First-principles data

Crystal; System; Method; Remark; Result
hydroxylated α-Al2O3(0001) surface with 15.3 bridging OH groups per nm²; "band of the bend of CH bonded to two C and Hf (mixed with the C-C stretch of CH bonded to two C; C-C stretch of CH3 bonded to C; the 3rd highest in wavenumber of 8 such; one mode per cell) at the reacting site after the step O-H* + Hf(MeCp)2Me(OMe) → O-Hf(MeCp)2(OMe)* + CH4, in-plane cell area of 1.4 nm²"; PBEsol; "such values missed their lab check in r2SCAN+rVV10; the product may have lower forms"; ω_harm 1195 cm⁻¹
non-crystalline InGaZnO4; one N2 molecule, lowest-energy interstitial site of one cell, centre 1.2 Å from the nearest pristine host atom, shortest contact with the host N···O 2.57 Å, static configuration; r2SCAN+rVV10; "a learned potential made the glass; bonds of the glass change"; "sum of the net Bader charges of the molecule's atoms -0.16 e; molecular bond length 1.119 Å; largest shift in position of a host atom 1.45 Å; strain energy E_strain of the host glass 0.36 eV; locked-in strain energy following removal of the guest species 0.06 eV"